Calculated properties

Crystal; Symmetry; Method; Theoretical smallest direct gap [eV]
SrZrO3; Cmcm; GGA-PBEsol; 3.551